At the hybrid DFT (HSE06) level, a Zr_Ga center in ZB gallium(III) arsenide (charge 0, spin 1/2, about D2 symmetry, nucleus: As with 4 Ga at 2.44 to 2.45 Å, 6.22 Å from the atom with the most spin, mean of 4 alike) (remark: the isotropic part lacks core polarization; in a test radical the isotropic part was over 25% off the all-electron value) shows an A_iso(⁷⁵As) of 9.00 MHz and an axial hyperfine interaction parameter b for ⁷⁵As (where A∥ = a + 2b) of 0.86 MHz.